Calculated properties

HSE06 gives Sn on Ga's site next to Zn on Ga's site in β-Ga2O3 [C2/m] (in its lowest form at each charge) (remark: the supercell may bias an open shell's anisotropy; its two charges lie on unlike sites or axes; a charge isn't stable at this strain; not checked against measurements) a thermodynamic transition level ε(+1/0) relative to the valence band maximum under +2% biaxial strain in the (001) plane of 0.433 eV. HSE06 predicts that the Zr_La–F_O complex in A-La2O3 (minimum-energy configuration at every charge state) (remark: the supercell may bias an open shell's anisotropy; a charge isn't stable at this strain; not checked against measurements) has a thermodynamic transition level ε(+1/0) relative to the valence band maximum under +2% biaxial strain in the (001) plane of 4.484 eV. HSE06 predicts that the Mg_Hf–C_O complex in ZrHfO4 [Pc] (chemically ordered alloy, most stable configuration at every charge state) (remark: the supercell may bias an open shell's anisotropy; a charge isn't stable at this strain; not checked against measurements) has a thermodynamic transition level ε(-1/-2) relative to the valence band maximum under +2% biaxial strain in the (001) plane of 3.582 eV.